Computed values

Crystal  Space group  System  Functional  Remark  Result  expt.
KCdNiF6  Imma  -  PBE+U  -  highest spin magnetic moment among all atomic sites 1.060 μB  -
EuTiO3  Pm-3m, No. 221  (110) in-plane biaxial strain of +2.4%  DFT (PBEsol)  -  highest spin magnetic moment among all atomic sites 6.495 μB; strain energy 13.65 meV/atom; average in-plane stress (σxx + σyy)/2 (tensile > 0) 7.853 GPa  -
Sc2BiFeO6  Cm, No. 8  (001) in-plane biaxial strain of +2%  DFT (PBEsol)  -  highest spin magnetic moment among all atomic sites 3.827 μB; strain energy 2.914 meV/atom; average in-plane stress (σxx + σyy)/2 (tensile > 0) 1.608 GPa  -
Ca2CoMoO6  I4/m  -  PBE+U  -  highest spin magnetic moment among all atomic sites 2.680 μB  -
Rb2LiCrF6  Fm-3m, No. 225  -  PBE+U  -  highest spin magnetic moment among all atomic sites 2.910 μB  -
YCrO3  Pm-3m, No. 221  -  DFT (PBEsol)  not the ground state  highest spin magnetic moment among all atomic sites 2.580 μB  YCrO3 (orthorhombic perovskite, Pnma): ordered moment 3 μB (for Cr, neutron diffraction)
TiAlI6  R3, No. 146  -  LDA+U  -  highest spin magnetic moment among all atomic sites 0.763 μB  -
Ni3SO6  R3, No. 146  ferromagnetic (10-10) planes stacked antiferromagnetically  optB88-vdW  -  highest spin magnetic moment among all atomic sites 1.428 μB  -
PbMnCl6  Pmma, No. 51  -  DFT-LDA  -  highest spin magnetic moment among all atomic sites 3.604 μB  -
CrF3  R-3c, No. 167  ferromagnetic (0001) planes stacked antiferromagnetically  rSCAN  -  highest spin magnetic moment among all atomic sites 2.802 μB  CrF3 (rhombohedral VF3 type, R-3c): ordered moment 3 μB (for Cr, neutron diffraction)
thortveitite-type Mn2P2O7  C2/m  -  HSE06 hybrid DFT  -  highest spin magnetic moment among all atomic sites 4.278 μB  -
PbRuO2S  P4/mmm  -  DFT (PBE)  doubtful  highest spin magnetic moment among all atomic sites 0.169 μB  -
TlS2VO8  P-1, No. 2  -  PBE+U  -  highest spin magnetic moment among all atomic sites 1.900 μB  -
Cs2AuMnCl6  P-3m1, No. 164  under 8 GPa pressure  HSEsol  -  highest spin magnetic moment among all atomic sites 4.359 μB  -
Eu3Pd8CuAs6  C2/m, No. 12  -  PBE+U  -  highest spin magnetic moment among all atomic sites 6.710 μB  -
BaV2P4O14  P-1  -  r2SCAN meta-GGA  -  highest spin magnetic moment among all atomic sites 1.850 μB  -
SrCu2B2O6  I4/mcm, No. 140  -  WC  not the ground state  highest spin magnetic moment among all atomic sites 0.011 μB  -
VCo6PO12  P1, No. 1  -  r2SCAN meta-GGA  -  highest spin magnetic moment among all atomic sites 2.330 μB  -
rhodochrosite (MnCO3)  -  (10-10) in-plane biaxial strain of +1%  r2SCAN meta-GGA  -  highest spin magnetic moment among all atomic sites 4.568 μB; strain energy 0.883 meV/atom; average in-plane stress (σxx + σyy)/2 (tensile > 0) 1.659 GPa  unstrained MnCO3 (calcite, R-3c): ordered moment 5 μB (for Mn)
MnFePt6  P4/mmm  -  DFT (PBEsol)  -  highest spin magnetic moment among all atomic sites 3.726 μB  -
Rb2MnS2  Ibam, No. 72  -  DFT (PBE)  -  highest spin magnetic moment among all atomic sites 4.120 μB  -
Ta3V4ReO20  Pm, No. 6  -  r2SCAN meta-GGA  -  highest spin magnetic moment among all atomic sites 1.200 μB  -
MgMnS2  Cm, No. 8  -  PBE+U  not the ground state  highest spin magnetic moment among all atomic sites 4.448 μB  -
Sr2MnPt2O7  P-42_1m, No. 113  -  PBE+U  -  highest spin magnetic moment among all atomic sites 4.090 μB  -